Formula & Space group & System & Method & Remark & Result \\
\hline
SiC & P6$_{3}$mc, #186 & 4H, equibiaxial tensile strain in the (11-20) plane, out-of-plane stress relaxed & DFT (r2SCAN) & - & ρv² of the softest acoustic branch as q → 0 (ε$_{biaxial}$ = 14%) 51.0 GPa \\
Ni$_{2}$CaAs$_{2}$ & I4/mmm, #139 & r2SCAN-relaxed structure & HSE06 + Boltzmann transport with a constant mean free path & not checked against measurements & [ρ(B) − ρ(0)]/ρ(0) (orbital, B ⊥ J, mean of three axes, Bλ = 100 T nm) 0.70 %; [ρ(B) − ρ(0)]/ρ(0) (orbital, B ⊥ J, mean of three axes, Bλ = 1000 T nm) 21 %; orbital magnetoresistance with field parallel to current (average of three axes, B times mean free path = 100 T nm) 0.18 %; orbital magnetoresistance with field parallel to current (average of three axes, B times mean free path = 1000 T nm) 6.9 % \\